1. amorphous SiO2 surface carrying 4.1 × 10¹⁴ OH/cm², band of the antisymmetric Mo-Cl stretch of Cl bonded to Mo (one mode per cell) at the reacting site before the step O-H* + (O)2MoCl3* → (O)3MoCl2* + HCl (earlier: MoCl5 binds at O-H and loses Cl as HCl, then the grafted group loses Cl as HCl to another O-H), cell covering 1.5 square nanometres: PBEsol (remark: such values missed their lab check in r2SCAN+rVV10; one small patch, and a learned potential made the glass; less sure, as it couples to atoms that were held) harmonic frequency 359 cm-1
2. cubic diamond (C), carbon self-interstitial, M_tot = 1 μ_B at q = -1, M_tot = 0 μ_B at q = -2, metastable state at q = -1: r2SCAN (remark: one charge would lose its carrier to a band; this method missed its lab check) (−/2−) thermodynamic transition level above the valence band edge 4.39 eV, (−/2−) thermodynamic transition level below the conduction band edge -0.03 eV
3. reaction N2H4* → 2 NH2* on Ir(111) precovered with 1.9 hfac per nm², 1.61 nm² cell, hfac: hexafluoroacetylacetonate: rev-vdW-DF2 (remark: this method missed its lab check on clean surfaces' barriers; the barrier may be too low, as DFT didn't follow the whole path; any barrier to entering the layer is left out) Ea,app (from the gas-phase reactant) -1.82 eV
4. HfZrO4 (Pc), C on O's site next to Y on Hf's site, an ordered alloy, in its lowest form at each charge: r2SCAN (remark: not checked against measurements) relaxation volume at charge +1, Fermi level at the top of the valence band 11.4 Å3, relaxation volume of the defect with charge +1, electron chemical potential at the CBM 13.5 Å3, dΔE_f/dε for (001) in-plane biaxial strain (positive in tension), q = +1, εF = 0 at the VBM -252 meV/%, ∂E_form/∂ε for [100] uniaxial loading with free lateral relaxation, tensile strain positive, charge +1, Fermi energy at the VBM -24 meV/%